Calculated properties

Zr2NbIn (P4/mmm, no. 123), (110) face, 9.9 Å thick layer by r²SCAN -> surface formation energy 1.7 J/m2
Ag2CdGeSe2Te2 (Fmm2, no. 42), (110) face, 6.1 Å thick layer by LDA -> IP 5.3 eV
ZnAlPS (R3m, no. 160), (11-20) face, 17.2 Å thick layer by LDA (remark: doubtful: it includes the strain energy of another functional's geometry) -> surface formation energy 0.9 J/m2
Nb3SBr7 (P3m1, no. 156), sheet, 1 monolayer by HSE06+D3(BJ) -> calculated E_gap 1.7 eV